[r2SCAN-L] CrGa2AlO6 [R3], Pt substituting for Cr, 1 in 4 (remark: doubtful: it includes the strain energy of another functional's geometry): substitution energy E_sub = 6.15 eV
[PET-OMat-S (machine-learned potential)] VHf2Se2S4 [C2/m, no. 12] (remark: doubtful: it includes the strain energy of another functional's geometry): formation enthalpy = -1.21 eV atom⁻¹
[HSE12s] SrPd12 [Immm, no. 71]: mean density of states in a window of roughly ±0.4 eV centred on EF = 0.869 states/eV per atom
[DFT-LDA] GaAl5N3P3 [P3m1, no. 156], Sn atom occupying a P lattice site (next to 4 Al), 1-in-12 replacement: calculated ε(lowest unoccupied) − ε(highest occupied) = 0.000 eV